First-principles data

W_Ga near the a-SiO₂/a-InGaZnO₄ interface, at a depth of 0.3 Å in amorphous InGaZnO₄ from interface 1 by TASK (remark: one site in one model; shallow levels aren't counted) -> preferred charge state for a Fermi level at the valence band top of amorphous InGaZnO₄ 3 e, q(EF = E_CBM), a-InGaZnO₄ 1 e